compound	system	theory	remark	quadrupole coupling C_Q of ¹⁷O [MHz]
amorphous InGaZnO4 of low density (5.53 g/cm³)	O atom (bonded to 4 In; 3.12 Å from the defect) at interstitial H (charge -1; as H on metal; nearest metals Zn at 1.7 Å, In at 1.9 Å, Zn at 3.0 Å, Ga at 3.3 Å and Ga at 3.5 Å)	LAK on r2SCAN geometries	such values missed their lab check; a learned potential made the glass; usually not the lowest form at this charge	2.85